Calculated properties

## cubic AlOs [Pm-3m], Al-site Rh, rich limits set by the pure elements or spontaneous vacancies, ignoring other compounds
RPBE on r²SCAN geometries results
remark: not checked against measurements
dissolution energy of Rh from bulk Rh (Os-rich): 1.13 eV
dissolution energy of Rh from bulk Rh (Al-rich): 1.86 eV

## gas-phase reaction Hf(tBu)(OMe)3 → Hf(OMe)3 + tBu
a collision-limit estimate on r²SCAN-D4//PBE0-D3(BJ) results
remark: not checked against measurements
log10 of the upper limit to the high-pressure-limit rate constant (s⁻¹) at 200 °C: -6.2
log10 of the upper limit to the high-pressure-limit rate constant (s⁻¹) at 300 °C: -1.5
log10 of the upper limit to the high-pressure-limit rate constant (s⁻¹) at 400 °C: 1.8

## regular Si-Si bond with an added H atom near the SiO2/relaxed Si0.5Ge0.5(001) interface, 0.7 Å into the Si0.5Ge0.5 from interface 2
HSE06 hybrid DFT results
remark: one site in one model; not checked against measurements
passivation reaction energy relative to H2 molecules, with the Fermi level at Si0.5Ge0.5 midgap (negative if exothermic): 1.03 eV

## rearranged NH2/NH-functionalized a-Si3N4 surface, one impact of a neutral 35 eV Ar atom, incident along the normal, aimed at a point 0.1 Å from the middle of the widest gap between the top atoms, on a line that passes 1.87 Å from H 2.1 Å below the top and 0.54 Å from N 3.1 Å below the top, slab at 0 K
r²SCAN molecular dynamics results
remark: not checked against measurements; the total energy wasn't well conserved; the slab is thin for this impact; one trajectory, not a mean; a learned potential made the glass
final translational energy E_f of scattered Ar: 2.29 eV
percentage of initial kinetic energy retained by the reflected argon: 6.5 %

## B1 magnesium monoxide, Mg-site Li complexed with a missing Mg atom, charge -1, spin 1, about C2v symmetry, nucleus: O with 5 Mg at 2.02 to 2.07 Å, 3.06 Å from the atom with the most spin, mean of 2 alike
HSE06 hybrid DFT results
¹⁷O isotropic hyperfine coupling constant: -4.13 MHz
¹⁷O dipolar hyperfine coupling T (A∥ = a_iso + 2T): -4.79 MHz
¹⁷O quadrupole coupling constant: 0.84 MHz
asymmetry parameter η: 0.73
spin density integrated over the atom's Voronoi cell: 0.062 electrons
s-orbital spin population in the atom's PAW sphere: 0.002 electrons

## fluorine ingress at the θ-CuAl2(001) surface with Al termination, the most weakly bound atom of an adsorbed layer of 5.5 F atoms/nm² (4 per cell), with the others left on the surface, from its most stable site on the surface to that up to 2.15 Å deep
rev-vdW-DF2 + harmonic transition-state theory results
remark: not checked against measurements; the saddle leads to a state with another adatom moved
log₁₀[k(200 °C)/s⁻¹]: -7.1
log₁₀[k(300 °C)/s⁻¹]: -3.7
log₁₀[k(400 °C)/s⁻¹]: -1.3

## amorphous oxide with a metal composition of In:Ga:Zn = 2:1:1, O atom (bonded to 3 In; 3.36 Å from the defect) at an O vacancy holding one H (charge +1; as H on metal; the missing O was bonded to 3 In; nearest metals In at 1.9 Å, In at 2.1 Å, In at 2.3 Å, In at 3.1 Å and Ga at 3.3 Å)
LAK on r²SCAN geometries results
remark: such values missed their lab check; a learned potential made the glass
¹⁷O QCC (C_Q): 3.24 MHz

## unsupported monolayer graphene, one impact of a neutral 50 eV Ar atom, incident along the normal, on a line that passes 0.76 Å from C at the top and 0.86 Å from C at the top, slab at 0 K
RPBE on r²SCAN geometries results
remark: not checked against measurements; one trajectory, not a mean
energy of the relaxed post-impact slab and all outgoing species at rest, relative to the initial slab plus the isolated projectile: 9.81 eV

## C-doped m-HfO2 (P21/c), 1.56% of anion sites substituted, with 1.56% compensating O vacancies, stress-free, Hf32CO62 cell
r2SCAN meta-GGA results
remark: not checked against measurements
energy relative to the polar orthorhombic Pca2_1 phase: -74.2 meV per formula unit

## single WSe2 sheet on a polar monolayer Ga2Se3 substrate of the α-In2Se3 structure type, 2×2 on √3×√3 cells, rotated by 30°, the polar layer strained to fit
r²SCAN+rVV10 results
remark: not checked against measurements
size of the electrostatic potential jump across an isolated α-In2Se3-type Ga2Se3 layer strained to this lattice: 1.255 V

## bixbyite In2O3 [Ia-3], Cd on In's site, charge 0, spin 1/2, on the In site with 6 O at a mean 2.19 Å, about C2 symmetry, nucleus: In with 6 O at 2.17 to 2.19 Å, 2.19 Å from the atom with the most spin, mean of 2 alike
r²SCAN on HSE06 geometries results
¹¹⁵In nuclear quadrupole coupling constant: 148 MHz
spin density integrated over the atom's Voronoi cell: -0.001 electrons

## the reaction N2* → 2 N* on Ru(10-15) precovered with 8.9 NH per nm², 1.35 nm² cell
r²SCAN+rVV10//rev-vdW-DF2 results
remark: the same calculation in rev-vdW-DF2 missed its lab check on clean surfaces' barriers; the layer rearranges into a higher form than its reference, and a lower one may exist; the barrier may be too high, as the path starts above the reactants' lowest state
reverse barrier referenced to the products adsorbed separately: 1.21 eV